Computed values

r²SCAN predicts that V4Ga2N (I41/amd) has a ⟨V_Bader⟩(V) of 11.0 Å³, a ⟨V_Bader⟩(Ga) of 17.5 Å³ and a ⟨V_Bader⟩(N) of 9.7 Å³. r2SCAN+rVV10 predicts that monoclinic Sr₃NI₃ (C2/m, #12) has a ⟨V_Bader⟩(Sr) of 21.5 Å³, a ⟨V_Bader⟩(N) of 24.0 Å³ and a ⟨V_Bader⟩(I) of 53.1 Å³. r²SCAN predicts that orthorhombic Mg₂CoRuP₂ (Ibam, #72) has a ⟨V_Bader⟩(Mg) of 6.0 Å³, a ⟨V_Bader⟩(Co) of 12.1 Å³, a ⟨V_Bader⟩(Ru) of 17.3 Å³ and a ⟨V_Bader⟩(P) of 23.5 Å³. r2SCAN+rVV10 predicts that triclinic C₁₆H₈F₆O₆S₂ (P1̄, #2) has a ⟨V_Bader⟩(C) of 9.4 Å³, a ⟨V_Bader⟩(H) of 6.2 Å³, a ⟨V_Bader⟩(O) of 16.9 Å³, a ⟨V_Bader⟩(S) of 5.2 Å³ and a ⟨V_Bader⟩(F) of 14.5 Å³. r2SCAN+U gives trigonal K₂Fe(AsO₄)₂ (P3̄, #147) a ⟨V_Bader⟩(K) of 20.1 Å³, a ⟨V_Bader⟩(Fe) of 6.9 Å³, a ⟨V_Bader⟩(As) of 7.7 Å³ and a ⟨V_Bader⟩(O) of 15.7 Å³. r²SCAN gives Na4CdUO6 (C2/m) a ⟨V_Bader⟩(Na) of 7.8 Å³, a ⟨V_Bader⟩(Cd) of 15.6 Å³, a ⟨V_Bader⟩(U) of 14.2 Å³ and a ⟨V_Bader⟩(O) of 15.5 Å³. r2SCAN+rVV10 predicts that rhombohedral SiPF (R3m, #160) has a ⟨V_Bader⟩(Si) of 6.8 Å³, a ⟨V_Bader⟩(P) of 31.3 Å³ and a ⟨V_Bader⟩(F) of 18.7 Å³. r2SCAN+U gives monoclinic La₂CuFeO₆ (C2/m, #12) a ⟨V_Bader⟩(La) of 17.4 Å³, a ⟨V_Bader⟩(Cu) of 7.5 Å³, a ⟨V_Bader⟩(Fe) of 6.9 Å³ and a ⟨V_Bader⟩(O) of 11.5 Å³.